DFT results

Sc6GaB2Al3N12 (space group P31m)
functional: DFT (PBE)
remark: doubtful: it includes the strain energy of another functional's geometry
mixing enthalpy with respect to P3m1 Sc2GaAlN4 and P3m1 Sc2BAlN4: -17.27 meV/atom